Calculated properties

We ran r2SCAN+rVV10 shifted to the HSE06 gap on CH14CoN11O7 (I4_1md) and found that its onset of direct absorption at 1 per μm is 3.62 eV, its calculated onset above band gap is 0.02 eV, its onset of direct absorption at 10 per μm is 5.04 eV, its direct absorption at 589 nm is 0.00 per μm and its efficiency of an ideal solar cell 0.5 μm thick by direct absorption is 0.6 %.
When NpAc3O6Cl3 (P6_3/m) is calculated with r2SCAN shifted to the HSE06 gap, the onset of direct absorption at 1 per μm is 3.31 eV, the calculated onset above band gap is 0.06 eV, the onset of direct absorption at 10 per μm is 4.71 eV, the direct absorption at 589 nm is 0.00 per μm and the efficiency of an ideal solar cell 0.5 μm thick by direct absorption is 1.2 %.